At the harmonic transition-state theory on r2SCAN+rVV10//rev-vdW-DF2 level, the reaction RhO(EtCp)* → RhO* + (EtCp)* on Rh(211) (remark: the same calculation in rev-vdW-DF2 missed its lab check on barriers; a bond is so stretched that an adsorbate may be little more than its pieces; the saddle has no imaginary mode on a rigid slab; the barrier may be far too high, as the path may not begin at the reactant's lowest pose; the slab's lower magnetic state isn't used) shows a log10 k_fwd (s⁻¹) at 200 °C of 9.5, a log10 k_fwd (s⁻¹) at 300 °C of 10.1 and a log10 k_fwd (s⁻¹) at 400 °C of 10.5.
According to PBE0-D3(BJ)//ωB97X-D3(BJ), the gas-phase ion-pair dissociation e⁻ + NbCl5(CO) → NbCl4(CO)⁺ + Cl⁻ + e⁻ (remark: not checked against measurements) has an Eth (thermochemical, 0 K) of 7.10 eV.